{"compound": "HfZrPt2S8", "space_group": "C2/m", "method": "vdW-DF", "remark": "doubtful: it includes the strain energy of another functional's geometry", "energy of mixing from HfPtS4 and ZrPtS4 in the P-3m1 structure [meV/atom]": 0.088}